[r²SCAN] V4TiS8 in P6_3/mmc: logarithmic volume derivative of the magnetic moment = 12.0, bulk modulus (K) = 68.8 GPa
[r²SCAN] Au3Rb6O in R-3: worst-axis ρ0λ = 98.6 ×10⁻¹⁶ Ω m²
[r²SCAN] Ti4Zr2C3S3 in C2/c: worst-axis ρ0λ = 55.3 ×10⁻¹⁶ Ω m²
[r²SCAN] Al3AuMg3Ge2 in P-62m: DOS at EF = 0.21 per eV per atom
[r²SCAN] Sr2Si2O5(OH)2·H2O in Fdd2: 1s-projected electron count per H site in the occupied bands = 0.4, barycentre of the filled part of the H 1s band referenced to the valence band edge Ev = -6.14 eV, 3p-projected electron count per Si site in the occupied bands = 0.9, barycentre of the filled part of the Si 3p band referenced to the valence band edge Ev = -3.74 eV, 2p-projected electron count per O site in the occupied bands = 5.2, barycentre of the filled part of the O 2p band referenced to the valence band edge Ev = -2.21 eV
[r²SCAN] Ga4Pt2PdBa in R-3m: real part of the dielectric function at 633 nm = -10, imaginary part of the dielectric function at 633 nm = 15
[r2SCAN+rVV10 shifted to the HSE06 gap] NpHCl6 in P-1: absorption threshold for vertical transitions at α = 1 μm⁻¹ = 3.48 eV, computed absorption edge offset above Eg = 0.63 eV, absorption threshold for vertical transitions at α = 10 μm⁻¹ = 3.61 eV, α at 589 nm (direct transitions only) = 0.00 per μm, theoretical maximum power conversion efficiency of a 0.5 μm thick solar cell from direct absorption = 2.3 %
[r²SCAN] Pt4Pd2V in C2/m: electric field gradient Vzz at V = 0.95 ×10²¹ V/m², V-site field-gradient asymmetry parameter = 0.46, magnitude of CQ(V) = 1.20 MHz, highest pure quadrupole resonance frequency of vanadium = 0.251 MHz, electric field gradient Vzz at Pd = 3.63 ×10²¹ V/m², Pd-site field-gradient asymmetry parameter = 0.75